Calculated properties

| Formula | Symmetry | System | Functional | Remark | Result |
|---|---|---|---|---|---|
| NiSi2 | Fm-3m | unsupported Ø 0.63 nm nanowire with [110] axial orientation, made, 9 atoms per unit cell, composition Ni3Si6, T = 300 K, transport along the wire axis | RPBE on rescaled r²SCAN geometries | not checked against measurements | Sharvin conductance at a Fermi-level offset of -0.2 eV 5.61 G₀; Sharvin conductance at a Fermi-level offset of -0.1 eV 4.98 G₀; Sharvin conductance at a Fermi-level offset of +0.1 eV 4.42 G₀; Sharvin conductance at a Fermi-level offset of +0.2 eV 4.69 G₀ |
| single Re atom on freestanding monolayer 1H-MoS2 with a V_Mo defect | - | - | HSE06+rVV10 on r²SCAN+rVV10 geometries | the same calculation in r2SCAN+rVV10 missed its lab check; a second code binds it more weakly | depth of the deepest binding site below the free-atom energy (positive if bound) 13.97 eV |
| the gas-phase reaction SnEt2 → SnHEt + C2H4 | - | - | r²SCAN-D4//PBE0-D3(BJ) | not checked against measurements; the saddle lies below the separated products | one-step activation enthalpy at 298 K 66.4 kJ/mol |
| clean Co(0001) | - | ordered monolayer of the phosphonic acid C12H27O3P (R-PO(OH)2 → RPO3* + H2, R = dodecyl), coverage 4.76 molecules nm⁻², 1 per surface cell | rev-vdW-DF2 | this kind of calculation missed its lab check | monolayer thickness d between the uppermost atoms of the uncoated substrate and of the molecules, neglecting H 15.2 Å |
| InGaZnO4 (R3m) with Mg on 6.25% of the Zn sites (7.7×10²⁰ cm⁻³) | - | crystal with Ga and Zn in separate layers, periodic array of neutral dopants, at the undoped r2SCAN lattice, no spin-orbit coupling | LAK on r²SCAN geometries | not checked against measurements | number of free carriers each dopant contributes to the host bands 0.00 |
| F⁻ formation from gaseous FCO by electron-induced ion-pair dissociation, leaving CO⁺ | - | - | r²SCAN-D4//ωB97X-D3(BJ) | not checked against measurements | thermochemical threshold at 0 K 12.49 eV |
| H interstitial near the Si3N4–Si(001) interface | - | 7.2 Å from interface 1 into the Si, q = +1: bonded to 2 Si, q = -1: bonded to 1 Si | hybrid DFT (HSE06) | one site in one model; a metastable level; this method missed its lab check | vertical trap level ET − EV(Si) for charge +1 → 0 1.04 eV; E(q = 0, geometry of q = +1) − E(q = 0, relaxed geometry) 0.10 eV; vertical trap level ET − EV(Si) for charge 0 → +1 0.84 eV; E(q = +1, geometry of q = 0) − E(q = +1, relaxed geometry) 0.10 eV; configuration-coordinate difference ΔQ between the +1 and 0 charge states 1.0 amu^½ Å |
| gas-phase dissociation BMe(OiPr) → B(OiPr) + CH3 | - | - | ωB97M-V//ωB97X-D3(BJ) | not checked against measurements | BDE at 0 K 2.28 eV |